Calculated properties

Within rev-vdW-DF2//r²SCAN+rVV10, the etch step (*GeH)(*Si)2Si(OH) + HBr(g) → (*Si)2SiBr(OH) + *GeH2 (HBr breaking the Si-Ge dimer bond) on OH/H-terminated Si0.5Ge0.5(100) (OH on dimer Si, H on dimer Ge, on alternate sides of the row) (Si site with starting neighbours O 1.66 Å, Si 2.35 Å, Si 2.37 Å, Ge 2.47 Å, cell area 1.22 nm²) (remark: not checked against measurements; one random arrangement of the alloy) is found to have a reaction energy relative to the separated reactants of -0.97 eV. the reaction AlHI* → AlI* + H* on Al/Cu-terminated θ-CuAl2(101) was studied in RPBE//rev-vdW-DF2 (remark: this method puts whole depositions too far uphill), where its ΔE of reaction with adsorbates at infinite separation equals -0.28 eV. The reaction OMe* → O* + CH3* (ligand's decomposition on a metal; following MeOH → OMe* + H) on clean (111) surface of Pt (1.07 nm² supercell) was studied in RPBE//r²SCAN+rVV10 (remark: not checked against measurements; its electronic state is in doubt), where its Δ_rE equals -0.08 eV. the step CH3CH2OH* → CH3CHOH* + H* on TMM-precovered Ru(0001) (2.9 TMM/nm²) (1.02 nm² cell, tmm: trimethylenemethane) was studied in rev-vdW-DF2 (remark: not checked against measurements), where its ΔE of reaction with adsorbates at infinite separation equals 0.47 eV. the reaction O3* → O2* + O* on Rh(211) precovered with 1.7 (Cp) per nm² (1.78 nm² cell) was studied in RPBE//rev-vdW-DF2 (remark: not checked against measurements; an adsorbed state may be short-lived; it may split as it lands; the search may have missed a lower arrangement of the layer), where its ΔE of reaction with adsorbates at infinite separation equals -2.75 eV. Within rev-vdW-DF2 on r²SCAN+rVV10 geometries, the reaction Si-O + HBr → Si-Br + H-O of one molecule with one Si-O bond in MgSiO3 (amorphous) (attack on Si with 4 O ligands, at one bond of length 1.64 Å selected for a low TS, leaving O attached to 1 Si and 2 Mg at 116° and 134° relative to the bond) (remark: the same calculation in r2SCAN+rVV10 missed its lab check on reaction energies; a learned potential made the glass; other bonds change too; the search is unsure in glasses with a metal) is found to have a Δ_rE relative to the infinitely separated molecule and glass, negative if exoergic of 1.11 eV. the reaction HfCp(NH)* → Hf(Cp)* + NH* on Hf/N-terminated HfN(100) was studied in r²SCAN+rVV10//rev-vdW-DF2 (remark: this method puts whole depositions too far uphill), where its ΔE of reaction with adsorbates at infinite separation equals 1.97 eV. the elementary step AlI3* + NiCl2* → AlClI3* + NiCl* on Al-terminated NiAl(100) was studied in optB88-vdW//rev-vdW-DF2 (remark: this method puts whole depositions too far uphill; an adsorbate has partly split), where its ΔE of reaction with adsorbates at infinite separation equals -0.24 eV. the reaction AlCpCl* → Al(Cp)* + Cl* on Al-terminated D023-ZrAl3(110) was studied in RPBE//rev-vdW-DF2 (remark: this method puts whole depositions too far uphill), where its ΔE of reaction with adsorbates at infinite separation equals -0.23 eV. Within RPBE//rev-vdW-DF2, Si3H8* → SiH3SiH2* + SiH3* on CO-precovered (3.4 nm⁻²) Co/Si-terminated CoSi(100) (supercell area of 1.17 nm²) (remark: not checked against measurements; it may split as it lands) is found to have a ΔE of reaction with adsorbates at infinite separation of -1.46 eV. Within r²SCAN+rVV10//rev-vdW-DF2, CH2CCHC(CH)O(ads) → CH2CCHCO(ads) + CH(ads) on mixed-terminated (Al/Ru) RuAl(110) (remark: not checked against measurements; the slab's lower magnetic state isn't used) is found to have a ΔE of reaction with adsorbates at infinite separation of -0.53 eV. the dissociation of adsorbed N2O into adsorbed N2 and O on CH2CHCH2-precovered Ir(111) (2.9 CH2CHCH2 per nm²) (supercell area of 1.03 nm²) was studied in rev-vdW-DF2 (remark: not checked against measurements), where its ΔE of reaction with adsorbates at infinite separation equals -1.91 eV. The etch step *NH + HBr(g) → Br (held as an anion, near the surface but with no covalent bond to it) + *NH-H (HBr splitting its H-Br bond) on (OH + H)/AlN(10-10) (1 OH per top Al site, 1 H per top N site) (cell area 0.93 nm²) was studied in r²SCAN+rVV10 (remark: not checked against measurements; other bonds change too; the surface is metastable, as it has a lower form), where its product energy relative to the separated reactants equals -0.95 eV. The reaction Ta(NMe2)5 → Ta(NMe2)4* + NMe2* (dissociative adsorption) on clean (111) surface of Al (1.10 nm² supercell) was studied in r²SCAN+rVV10 (remark: not checked against measurements; a structure isn't fully relaxed), where its reaction energy from separated reactants to product equals -0.13 eV. the reaction HCO* → CO* + H* on Al-terminated Ni2Al3(10-11) was studied in RPBE//rev-vdW-DF2 (remark: not checked against measurements), where its ΔE of reaction with adsorbates at infinite separation equals 0.95 eV. Within optB88-vdW//rev-vdW-DF2, the reaction SiH2I2* → SiHI2* + H* on Si-terminated IrSi(011) (axes b < a < c) precovered with 4.4 PF3 per nm² (supercell area of 1.57 nm²) (remark: not checked against measurements; an adsorbed state may be short-lived) is found to have a ΔE of reaction with adsorbates at infinite separation of 0.18 eV. the reaction MoN(PF3)2* → MoN(PF3)* + PF3* on Mo/N-terminated β-Mo2N(001) was studied in RPBE//rev-vdW-DF2 (remark: this method puts whole depositions too far uphill; a ligand is bound by another atom than usual), where its ΔE of reaction with adsorbates at infinite separation equals -0.04 eV. Within RPBE//rev-vdW-DF2, SiBrI3* → SiBrI2* + I* on the Si-terminated Mo5Si3(110) surface (remark: not checked against measurements) is found to have a ΔE of reaction with adsorbates at infinite separation of -0.36 eV. Within RPBE//rev-vdW-DF2, the reaction Al(CH3)I2* → AlI2* + CH3* on Al/Cu-terminated η2-CuAl(001) (axes b < c < a) (remark: this method puts whole depositions too far uphill) is found to have a ΔE of reaction with adsorbates at infinite separation of 0.21 eV. Within RPBE//rev-vdW-DF2, the reaction HCOOH* → COOH* + H* on Mo(110) with 1.1 toluene per nm² preadsorbed (supercell area of 1.75 nm²) (remark: not checked against measurements) is found to have a ΔE of reaction with adsorbates at infinite separation of -0.53 eV. Within HSE06-D3(BJ)//r²SCAN+rVV10 with a ωB97M-V cluster correction, the reaction O-H* + (O)2Ta(NMe2)3* → (O)3Ta(NMe2)2* + HNMe2 (later ligand exchange; following O-H* + Ta(NMe2)5 → O-Ta(NMe2)4* + HNMe2 and then O-H* + O-Ta(NMe2)4* → (O)2Ta(NMe2)3* + HNMe2; the grafted Ta is bonded to two O of the surface) on non-crystalline SiO2 bearing 4.1 surface OH groups per nm² (cell area 1.45 nm²) (remark: not checked against measurements; one patch of a glass that a learned potential made) is found to have a reaction energy ΔE with the products at infinite separation of 0.54 eV, an energy of reaction to the adsorbed products, without desorption of -0.24 eV and a ΔE_des (gaseous product) of 0.78 eV. Within rev-vdW-DF2, the reaction Co(Me-amd)2* + O* → Co(Me-amd)* + CH3NC(CH3)(O)NCH3* on Co(0001) (Me-amd: N,N'-dimethylacetamidinate) (remark: this method puts whole depositions too far uphill) is found to have a ΔE of reaction with adsorbates at infinite separation of 1.41 eV. Within r²SCAN+rVV10//rev-vdW-DF2, the reaction SiBr* + H* → HBr* + Si* on Si/Ti-terminated C54-TiSi2(131) (axes a < b < c) (remark: not checked against measurements) is found to have a ΔE of reaction with adsorbates at infinite separation of 0.12 eV. Within HSE06-D3(BJ)//r²SCAN+rVV10 with a ωB97M-V cluster correction, the reaction CH3* + H* → CH2* + H2(g) (elimination from an adsorbed fragment; the group's H leaves with the other site's H) at two neighbouring atoms of a step's edge (C-CH3 and C-H) on otherwise H-terminated 4H-SiC(0001) with bilayer steps (2.62 nm² supercell) (remark: not checked against measurements) is found to have a reaction energy with products at infinite separation of 4.10 eV, a pre-desorption reaction energy (to adsorbed products) of 4.01 eV and an energy required to desorb the gaseous product of 0.09 eV. Within r²SCAN on r²SCAN+rVV10 geometries, the reaction Si-N + H2 → Si-H + H-N of one molecule with one Si-N bond in Si4O5N2 (amorphous) (averaged over 3 representative bonds) (remark: the same calculation in r2SCAN+rVV10 missed its lab check on reaction energies; a learned potential made the glass; at some sites the attacked bond doesn't fully break) is found to have a Δ_rE relative to the infinitely separated molecule and glass, negative if exoergic of 1.52 eV. dissociation of adsorbed cyclo[CH(SiI)CHCHCHCH] into adsorbed Cp and adsorbed SiI on Ni/Si-terminated NiSi(010), with axes b < a < c was studied in RPBE//rev-vdW-DF2 (remark: not checked against measurements), where its ΔE of reaction with adsorbates at infinite separation equals -0.45 eV. The reaction Sn-O + H2O → Sn-OH + H-O of one molecule with one Sn-O bond in SnO2 (amorphous) (single typical site: bond length 2.05 Å, Sn under attack with 6 O neighbors, departing O with 3 Sn neighbors and angles to the bond of 102° and 130°) was studied in PBE0-D3(BJ) on r²SCAN+rVV10 geometries (remark: the same calculation in r2SCAN+rVV10 missed its lab check on reaction energies; a learned potential made the glass; other bonds change too; the search is unsure in glasses with a metal; the attacked bond doesn't fully break; includes a lasting rearrangement of the glass), where its Δ_rE relative to the infinitely separated molecule and glass, negative if exoergic equals 0.21 eV. the reaction SiHF* → SiH* + F* on Si-terminated ZrSi2(021) (axes c < a < b) was studied in r²SCAN+rVV10//rev-vdW-DF2 (remark: not checked against measurements), where its ΔE of reaction with adsorbates at infinite separation equals -0.45 eV. the reaction HCl* → Cl* + H* on Ru/Si-terminated CsCl-type RuSi(110) precovered with 3.1 Cl per nm² (supercell area of 0.97 nm²) was studied in optB88-vdW//rev-vdW-DF2 (remark: not checked against measurements; an adsorbed state may be short-lived), where its ΔE of reaction with adsorbates at infinite separation equals -0.87 eV. Within optB88-vdW//rev-vdW-DF2, CH3CH2NHCH3(a) → CH3CHNHCH3(a) + H(a) on CoSi2(110)-Co/Si (remark: not checked against measurements) is found to have a ΔE of reaction with adsorbates at infinite separation of -0.08 eV. Within rev-vdW-DF2//r²SCAN+rVV10, the ligand transfer F* + Al(NMe2)3 → NMe2* + AlF(NMe2)2, which hands NMe2 to the added Al atom (originally bonded to 5 F) on α-AlF3(01-12) with one added AlF3 unit (1.92 nm² cell) (remark: not checked against measurements; the product has a lower form) is found to have an energy of the separated products relative to the separated reactants of -0.05 eV. The reaction Zr-O + NH3 → Zr-NH2 + H-O of one molecule with one Zr-O bond in ZrSiO4 (amorphous) (one typical site with d(Zr–O) = 2.19 Å, CN(attacked Zr) = 7 O, CN(leaving O) = 1 Si + 2 Zr, angles at O = 102° and 105° to this bond) was studied in rev-vdW-DF2 on r²SCAN+rVV10 geometries (remark: the same calculation in r2SCAN+rVV10 missed its lab check on reaction energies; a learned potential made the glass; other bonds change too; the search is unsure in glasses with a metal; includes a lasting rearrangement of the glass), where its Δ_rE relative to the infinitely separated molecule and glass, negative if exoergic equals 0.62 eV.